Calculated properties

Formula, System, Functional, Remark, Change in adsorption energy from the clean surface (positive if weaker) [eV]
NO adsorbed on Ru(0001) precovered with 1.3 cod per nm², "1.59 nm² cell, cod: 1,5-cyclooctadiene", rev-vdW-DF2, this method missed its lab check on clean surfaces; the clean surface's cell may differ in width, -0.14